{"formula": "TiSn3S5Se3", "sg": "P1", "case": "neutral Se vacancy (site 1 of 3), 24-atom cell", "xc": "r2SCAN+D3(BJ)", "avg. 1NN radial relaxation around the defect (+ outward, − inward) [Å]": 0.126, "largest host-atom relaxation distance [Å]": 0.375}
{"formula": "HfZr2Rh2NiAl3", "sg": "Cm", "case": "neutral Hf-on-Rh antisite (Hf_{Rh}), 27-atom cell", "xc": "r²SCAN", "avg. 1NN radial relaxation around the defect (+ outward, − inward) [Å]": 0.077, "largest host-atom relaxation distance [Å]": 0.222}
{"formula": "TaMoFe4", "sg": "F-43m", "case": "neutral Fe-on-Ta antisite (Fe_{Ta}), 24-atom cell", "xc": "GGA-PBEsol", "avg. 1NN radial relaxation around the defect (+ outward, − inward) [Å]": -0.046, "largest host-atom relaxation distance [Å]": 0.152}
{"formula": "YRhAl4Ge2", "sg": "R-3m", "case": "neutral Al-on-Ge antisite, 32-atom cell", "xc": "r²SCAN", "avg. 1NN radial relaxation around the defect (+ outward, − inward) [Å]": 0.017, "largest host-atom relaxation distance [Å]": 0.028}
{"formula": "Zr2TiN2", "sg": "C2/m", "case": "neutral N vacancy (V_{N}) (next to 2 Ti and 4 Zr), 30-atom cell", "xc": "r²SCAN", "avg. 1NN radial relaxation around the defect (+ outward, − inward) [Å]": 0.043, "largest host-atom relaxation distance [Å]": 0.174}
{"formula": "Pd9AuSn2", "sg": "P4/mmm", "case": "neutral Pd vacancy (V_{Pd}) (site 2 of 4), 24-atom cell", "xc": "r²SCAN", "avg. 1NN radial relaxation around the defect (+ outward, − inward) [Å]": -0.038, "largest host-atom relaxation distance [Å]": 0.118}
{"formula": "TaNbNi", "sg": "Fmmm", "case": "neutral Ta vacancy (V_{Ta}), 36-atom cell", "xc": "r²SCAN", "avg. 1NN radial relaxation around the defect (+ outward, − inward) [Å]": -0.016, "largest host-atom relaxation distance [Å]": 0.297}
{"formula": "Ga2SSe2", "sg": "Cm", "case": "neutral Se vacancy (V_{Se}) (3-fold site), 30-atom cell", "xc": "r²SCAN", "avg. 1NN radial relaxation around the defect (+ outward, − inward) [Å]": -0.374, "largest host-atom relaxation distance [Å]": 0.610}
{"formula": "CaMo2O4", "sg": "Cmcm", "case": "neutral Mo vacancy (V_{Mo}), 42-atom cell", "xc": "r²SCAN", "avg. 1NN radial relaxation around the defect (+ outward, − inward) [Å]": 0.136, "largest host-atom relaxation distance [Å]": 0.700}
{"formula": "Fr3TeSe", "sg": "P-6", "case": "neutral Te-on-Se antisite (Te_{Se}), 30-atom cell", "xc": "GGA-PBEsol", "avg. 1NN radial relaxation around the defect (+ outward, − inward) [Å]": 0.079, "largest host-atom relaxation distance [Å]": 0.132}
{"formula": "Rh5Pt2", "sg": "I4/mmm", "case": "neutral Rh vacancy (V_{Rh}) (site 2 of 3), 35-atom cell", "xc": "r²SCAN", "avg. 1NN radial relaxation around the defect (+ outward, − inward) [Å]": -0.033, "largest host-atom relaxation distance [Å]": 0.050}
{"formula": "TaNb3Co6Cu2", "sg": "Cm", "case": "neutral Ta-on-Nb antisite (next to 10 Co, 2 Cu, 3 Nb and 1 Ta), 36-atom cell", "xc": "r²SCAN", "avg. 1NN radial relaxation around the defect (+ outward, − inward) [Å]": -0.005}
{"formula": "BeZnS2", "sg": "Pna21", "case": "neutral Zn vacancy, 32-atom cell", "xc": "r²SCAN", "avg. 1NN radial relaxation around the defect (+ outward, − inward) [Å]": 0.010, "largest host-atom relaxation distance [Å]": 0.068}
{"formula": "YRh4Ga2Al", "sg": "R-3m", "case": "neutral Y vacancy (V_{Y}), 32-atom cell", "xc": "r²SCAN", "avg. 1NN radial relaxation around the defect (+ outward, − inward) [Å]": -0.104, "largest host-atom relaxation distance [Å]": 0.173}
{"formula": "Mg2CdZnTe4", "sg": "Cm", "case": "neutral Mg-on-Cd antisite, 32-atom cell", "xc": "r²SCAN", "avg. 1NN radial relaxation around the defect (+ outward, − inward) [Å]": -0.041, "largest host-atom relaxation distance [Å]": 0.043}
{"formula": "Fr2KCdF6", "sg": "I4/m", "case": "neutral F vacancy (site 1 of 2), 30-atom cell", "xc": "r²SCAN", "remark": "doubtful: a label or description may not fit the structure that was computed", "avg. 1NN radial relaxation around the defect (+ outward, − inward) [Å]": 0.128, "largest host-atom relaxation distance [Å]": 0.252}